{"compound": "Er6Ni2Sn", "space_group": "No. 71", "method": "r²SCAN", "mean Bader effective charge Q_B of Er [e]": 1.00, "mean Bader effective charge Q_B of Ni [e]": -1.93, "mean Bader effective charge Q_B of Sn [e]": -2.14}
{"compound": "ordered Ni3Ge0.8Si0.2", "space_group": "No. 123", "method": "r²SCAN", "Ni 3d contribution to N(E_F) in states per eV per Ni atom": 0.61, "Ge 4s contribution to N(E_F) in states per eV per Ge atom": 0.00, "Ge 4p contribution to N(E_F) in states per eV per Ge atom": 0.059, "Si 3p contribution to N(E_F) in states per eV per Si atom": 0.053}
{"compound": "CrLi4O6Sb", "space_group": "No. 5", "method": "r²SCAN+U shifted to the HSE06 gap", "n(0)": 1.87, "electronic contribution to the dielectric constant": 3.48, "refractive index at 589 nm": 1.89, "long-wavelength birefringence": 0.068, "double refraction for 589 nm light": 0.075, "Abbe value": 43}
{"compound": "Ca2Cl8NaSb", "space_group": "No. 10", "method": "r²SCAN+rVV10", "calculated direct band gap with SOC [eV]": 3.18}
{"compound": "NiPdSe", "space_group": "No. 62", "method": "r²SCAN", "mean Bader effective charge Q_B of Ni [e]": 0.29, "mean Bader effective charge Q_B of Pd [e]": 0.00, "mean Bader effective charge Q_B of Se [e]": -0.30}
{"compound": "Ca2CuLa2O12Ti3", "space_group": "No. 123", "method": "r²SCAN+U", "formation energy [eV per atom]": -3.2}
{"compound": "LiGaCr4S8", "space_group": "F-43m", "method": "r²SCAN", "nearest-neighbour Ga–S distance [Å]": 2.31, "nearest-neighbour Cr–S distance [Å]": 2.36, "nearest-neighbour Li–S distance [Å]": 2.36}
{"compound": "Au3Ba4Pd", "space_group": "No. 25", "method": "r²SCAN", "elastic tensor component C11 [GPa]": 52.6, "elastic tensor component C12 [GPa]": 29.0, "elastic tensor component C13 [GPa]": 21.4, "elastic tensor component C22 [GPa]": 48.8, "elastic tensor component C23 [GPa]": 26.4, "elastic tensor component C33 [GPa]": 46.7}